DFT results

## MgNiRhGa (F-43m)
r2SCAN results
theoretical density: 8.00 g/cm³
cohesion energy: 4.17 eV per atom
DOS at the Fermi level: 0.47 per eV per atom

## orthorhombic CoAlGe (Pnma)
r2SCAN results
theoretical density: 6.22 g/cm³
decomposition energy (negative if stable): 133 meV/atom
cohesion energy: 4.29 eV per atom
DOS at the Fermi level: 0.28 per eV per atom

## Tl2InAlSe4 (I-42m)
r²SCAN+rVV10 results
theoretical density: 6.68 g/cm³
decomposition energy (negative if stable): 2 meV/atom
cohesion energy: 3.51 eV per atom

## orthorhombic NdPtSn (Pnma)
PBE results
theoretical density: 10.77 g/cm³
DOS at the Fermi level: 0.57 per eV per atom

## cubic KHg3 (Pm-3n)
r2SCAN results
theoretical density: 8.91 g/cm³
decomposition energy (negative if stable): 79 meV/atom
cohesion energy: 0.74 eV per atom
DOS at the Fermi level: 0.59 per eV per atom

## Zintl phase sodium thallide
r2SCAN results
theoretical density: 7.19 g/cm³
decomposition energy (negative if stable): -16 meV/atom
cohesion energy: 1.75 eV per atom
DOS at the Fermi level: 0.26 per eV per atom

## TaNi (Pm-3m)
r2SCAN results
theoretical density: 13.91 g/cm³
decomposition energy (negative if stable): 240 meV/atom
cohesion energy: 6.35 eV per atom
DOS at the Fermi level: 0.85 per eV per atom

## colquiriite-type LiCaCoF6
r2SCAN results
theoretical density: 3.48 g/cm³
decomposition energy (negative if stable): 90 meV/atom
cohesion energy: 4.53 eV per atom

## trigonal silver bismuth telluride (P3m1)
PBEsol results
theoretical density: 7.47 g/cm³
experiment: AgBiTe2 (room-temperature phase, hexagonal): density = 8.3 g/cm³ (298 K, not thermodynamically stable, X-ray)

## LiMn2F5 (P-1)
PBE results
theoretical density: 3.51 g/cm³
decomposition energy (negative if stable): 36 meV/atom
cohesion energy: 4.35 eV per atom

## orthorhombic KNiSb (Pnma)
r2SCAN results
theoretical density: 4.30 g/cm³
decomposition energy (negative if stable): 86 meV/atom
cohesion energy: 2.99 eV per atom
DOS at the Fermi level: 0.63 per eV per atom

## hexagonal PdHg (P6_3/mmc)
r2SCAN results
theoretical density: 12.38 g/cm³
decomposition energy (negative if stable): 172 meV/atom
cohesion energy: 2.33 eV per atom
DOS at the Fermi level: 0.31 per eV per atom
experiment: PdHg (potarite, P4/mmm): density = 14.88 g/cm³

## cubic Tl3VSe4 (I-43m)
r²SCAN+rVV10 results
theoretical density: 7.05 g/cm³
decomposition energy (negative if stable): -48 meV/atom
cohesion energy: 3.48 eV per atom

## Gd3AgGa5 (P-62m)
r2SCAN results
theoretical density: 8.14 g/cm³
decomposition energy (negative if stable): 29 meV/atom
cohesion energy: 3.88 eV per atom
DOS at the Fermi level: 0.42 per eV per atom

## tetragonal ScZrAsP (P4/mmm)
r2SCAN results
theoretical density: 5.18 g/cm³
decomposition energy (negative if stable): 39 meV/atom
cohesion energy: 5.53 eV per atom
DOS at the Fermi level: 0.34 per eV per atom

## S2O3Br3 (P1)
r²SCAN+D4 results
theoretical density: 2.74 g/cm³

## monoclinic Li2CuBN2 (C2/m)
r²SCAN+rVV10 results
theoretical density: 3.39 g/cm³
decomposition energy (negative if stable): 179 meV/atom
cohesion energy: 4.51 eV per atom

## K3Sb2 (P4/mbm)
r2SCAN results
theoretical density: 2.91 g/cm³
cohesion energy: 2.04 eV per atom
DOS at the Fermi level: 0.57 per eV per atom

## monoclinic AgCoF3 (C2/c)
r²SCAN+U results
theoretical density: 5.93 g/cm³
decomposition energy (negative if stable): -6 meV/atom

## triclinic Sr2C3ON4(CO3) (P1)
r²SCAN+rVV10 results
theoretical density: 3.37 g/cm³
decomposition energy (negative if stable): 67 meV/atom
cohesion energy: 6.01 eV per atom

## monoclinic Ir2SiS3 (P2_1)
r2SCAN results
theoretical density: 9.11 g/cm³
decomposition energy (negative if stable): 11 meV/atom
cohesion energy: 5.24 eV per atom

## rhombohedral magnesium selenite (R-3)
vdW-DF3-opt2 results
theoretical density: 3.86 g/cm³
decomposition energy (negative if stable): 24 meV/atom

## monoclinic SnTa2O6 (C2/c)
r2SCAN results
theoretical density: 8.20 g/cm³
decomposition energy (negative if stable): -28 meV/atom
cohesion energy: 6.77 eV per atom

## tetragonal LaMn2B2 (I4/mmm)
r2SCAN results
theoretical density: 6.17 g/cm³
cohesion energy: 4.83 eV per atom
DOS at the Fermi level: 0.42 per eV per atom